First-principles data

compound & symmetry & system & functional & result \\
\hline
CdGePAs & R3m & (11$\bar{2}$0) surface plane, 10.2 Å slab & PBEsol & mean distance to the nearest neighbour 2.412 Å; distance between the film's outermost nuclei 9.321 Å; shortest distance between two atoms 2.320 Å \\
scheelite-type lead(II) tungstate & I4$_{1}$/a & (001) surface plane, 8.7 Å slab & LDA & mean distance to the nearest neighbour 1.906 Å; distance between the film's outermost nuclei 7.556 Å; shortest distance between two atoms 1.756 Å \\
CaCO & I4mm & (100) surface plane, 5.4 Å slab & PBEsol & mean distance to the nearest neighbour 1.659 Å; distance between the film's outermost nuclei 4.282 Å; shortest distance between two atoms 1.221 Å \\
InAl2GaAs3Sb & Cm & (010) surface, 4.2 Å film & r2SCAN & mean distance to the nearest neighbour 2.451 Å; distance between the film's outermost nuclei 2.807 Å; shortest distance between two atoms 2.388 Å \\
InGaSb2 & Pmn21 & (100) surface, 4.5 Å film & r2SCAN & mean distance to the nearest neighbour 2.662 Å; distance between the film's outermost nuclei 2.943 Å; shortest distance between two atoms 2.608 Å \\
ZrTiN2 & R-3m & (10-10) surface, 4.5 Å film & PBE & mean distance to the nearest neighbour 2.004 Å; distance between the film's outermost nuclei 3.425 Å; shortest distance between two atoms 1.902 Å \\
α-germanium monoselenide & Pnma & atomically thin sheet, 1-layer slab & rev-vdW-DF2 & mean distance to the nearest neighbour 2.544 Å; height between the outermost atoms 2.587 Å; lattice constant a 3.954 Å; lattice constant b 4.254 Å \\
TiCrS$_{2}$ & P$\bar{3}$m1 & (10$\bar{1}$0) surface plane, 11.7 Å slab & PBE & mean distance to the nearest neighbour 2.406 Å; distance between the film's outermost nuclei 10.95 Å; shortest distance between two atoms 2.336 Å \\
ordered Ge$_{0.5}$Si$_{0.5}$O$_{2}$ & Pc & (010) surface plane, 15.3 Å slab & PBEsol & mean distance to the nearest neighbour 1.645 Å; distance between the film's outermost nuclei 13.29 Å; shortest distance between two atoms 1.537 Å \\
ZrNbN2 & P-6m2 & (11-20) surface, 6.1 Å film & PBE & mean distance to the nearest neighbour 2.101 Å; distance between the film's outermost nuclei 4.590 Å; shortest distance between two atoms 2.007 Å \\
L10 AgAu & P4/mmm & (101) surface, 9.6 Å film & PBE & mean distance to the nearest neighbour 2.904 Å; distance between the film's outermost nuclei 7.227 Å; shortest distance between two atoms 2.889 Å \\
B19 WIr & Pmma & (001) surface plane, 9.7 Å slab & PBE & mean distance to the nearest neighbour 2.708 Å; distance between the film's outermost nuclei 7.814 Å; shortest distance between two atoms 2.690 Å \\
calcium pernitride & - & (100) slab, approximately 9 Å thick, with Ba on the outermost Ca sites & PBE & mean distance to the nearest neighbour 1.612 Å; height between the outermost atoms 7.586 Å; distance from a replaced site to the nearest atom of the rest of the film 2.391 Å \\
AuScSSe & P3m1 & atomically thin sheet, 1-layer slab & PBE+D3(BJ) & mean distance to the nearest neighbour 2.475 Å; height between the outermost atoms 3.488 Å; lattice constant a 4.164 Å \\
InGaTe2 & P63mc & sheet, 1 layer & r2SCAN+D3(BJ) & mean distance to the nearest neighbour 2.684 Å; height between the outermost atoms 5.269 Å; lattice constant a 4.184 Å \\
L12 Ag$_{3}$Mg & - & (111) surface plane, 9.6 Å slab & PBE & mean distance to the nearest neighbour 2.908 Å; distance between the film's outermost nuclei 7.253 Å; shortest distance between two atoms 2.891 Å \\
B2 cobalt monoaluminide & Pm$\bar{3}$m & (110) surface plane, 9.9 Å slab & LDA & mean distance to the nearest neighbour 2.389 Å; distance between the film's outermost nuclei 8.138 Å; shortest distance between two atoms 2.344 Å \\
NaCl-type yttrium monoarsenide & - & (001) surface plane, 8.7 Å slab & PBE & mean distance to the nearest neighbour 2.865 Å; distance between the film's outermost nuclei 5.945 Å; shortest distance between two atoms 2.813 Å \\
Zr3N2 & R-3c & (0001) surface, 7.9 Å film & PBE & mean distance to the nearest neighbour 2.154 Å; distance between the film's outermost nuclei 6.907 Å; shortest distance between two atoms 2.055 Å \\
InBAs$_{2}$ & R3m & (11$\bar{2}$0) surface plane, 7.6 Å slab & PBEsol & mean distance to the nearest neighbour 2.192 Å; distance between the film's outermost nuclei 6.867 Å; shortest distance between two atoms 2.032 Å \\
nickel monosilicide & - & (001) slab, approximately 8 Å thick, with Ge on the outermost Si sites & PBE & mean distance to the nearest neighbour 2.297 Å; height between the outermost atoms 7.697 Å; distance from a replaced site to the nearest atom of the rest of the film 2.394 Å \\
nickel monoaluminide & R$\bar{3}$m & (11$\bar{2}$0) surface plane, 6.8 Å slab & PBEsol & mean distance to the nearest neighbour 2.434 Å; distance between the film's outermost nuclei 5.579 Å; shortest distance between two atoms 2.350 Å \\
In4AlP5 & R3m & (11-20) surface, 8.3 Å film & PBE & mean distance to the nearest neighbour 2.494 Å; distance between the film's outermost nuclei 6.870 Å; shortest distance between two atoms 2.339 Å \\
Hf$_{2}$ZrMoC$_{4}$ & C2/m & (010) surface plane, 6.5 Å slab & PBE & mean distance to the nearest neighbour 2.113 Å; distance between the film's outermost nuclei 4.846 Å; shortest distance between two atoms 2.027 Å \\